Computed values

Compound; Symmetry; System; Functional; Conductivity effective mass of holes from the HSE06 band structure [m_0]
LiGaAl2As2Se2; P-4m2; carriers: holes; a thermal average over PBEsol's bands (fitted to HSE06's, with spin-orbit coupling); 0.723